ScMo3N6 (11-25) surface (space group P6_3/mcm); r²SCAN; surface energy: 2.76 J/m²
Zr3Tl2C2 (space group P6_3/mmc); PBEsol; shear modulus: 58 GPa; Young's modulus: 150 GPa
Bi2Se2S (space group Pnma); r2SCAN+rVV10; density: 7.47 g/cm³; energy above competing phases: 9 meV/atom; cohesive energy: 3.15 eV/atom
Ac3Bi2Ga3O12 (space group Ia-3d); r²SCAN; volume: 15.4 Å³ per atom
CuScTe2 (space group P3m1), V(Cu)[0]; r2SCAN+rVV10; change of the net moment by a vacancy: 0.00 μB
Sc3Zr7W2N12 (001) surface (space group C2/m), sites: 2; RPA, on RPBE's structures; adsorption energy of CO in the RPA: -1.20 eV
ZrVB4 (space group Pbam), (211) surface; r²SCAN; work function: 4.39 eV
YFe3Si2 (11-21) surface (space group P6/mmm); r²SCAN; work function: 3.75 eV